Sn_4 on clean GaAs(110), lowest-energy non-flat-lying structure by r²SCAN+rVV10 => shortest Sn-Sn distance within the cluster 2.98 Å, shortest distance to a surface Ga atom 2.66 Å, net Bader charge on the cluster 0.89 e, net Hirshfeld spin moment on the cluster 0.0 μB, adhesion energy against the free cluster frozen in this shape (positive if bound) 5.06 eV